formula & symmetry & method & DOS effective mass m$_{d}$* of the conduction band [mₑ] & conduction band effective density of states N$_{c}$ at room temperature [cm^-3] & energy separation to the next conduction band [eV] & hole mass [mₑ] & effective hole mass for density of states calculations [mₑ] & N$_{v}$ at room temperature [cm^-3] \\
\hline
KNaCa$_{2}$Cl$_{6}$ & R3 & r²SCAN+rVV10 & 0.46 & 7.7e+18 & 0.60 & 7.6 & 12 & 9.9e+20 \\